Calculated properties

Compound, Case, Theory, Remark, O K-edge XAS peak cross-section (1st of 2 peaks) [Mb], Maximum cross-section σ_max of O K-edge absorption peak 2 of 2 [Mb]
a-InGaZnO4 at a low density of 4.75 g/cm³, "O atom (neighbours Ga at 1.82 Å (which has 4 O), Zn at 1.92 Å (4 O), In at 2.05 Å (5 O)), defect-free, quenched sample 3, 1 eV broadening, energy scale calibrated to ZnO's measured peak", LAK with a full core hole on r2SCAN geometries, not checked against measurements; a learned potential made the glass, 1.02, 0.44